Simulation summary

| crystal | space group | case | theory | volume [Å³ per atom] |
|---|---|---|---|---|
| Sn8CoLu4 | No. 25 | under biaxial strain of +0.5% in the (001) plane | MACE-MPA-0 (machine-learned potential) | 24.3 |